Calculated properties

| Formula | Symmetry | Case | Theory | Result |
|---|---|---|---|---|
| MoW$_{4}$NbC$_{6}$ | P$\bar{6}$m2, #187 | neutral vacancy on the tungsten sublattice (site 2 of 2), calculated in a cell of 48 atoms | HSE06 hybrid DFT | average DOS within approximately ±0.4 eV of the Fermi level 0.201 states/eV per atom |
| VHf$_{2}$S$_{4}$Se$_{2}$ | P$\bar{3}$m1, #164 | - | HSE06+D3(BJ) | average DOS within approximately ±0.4 eV of the Fermi level 0.091 states/eV per atom; spin polarization near the Fermi level 80.59 %; max. atomic spin moment m$_{s}$ 1.332 μ_B |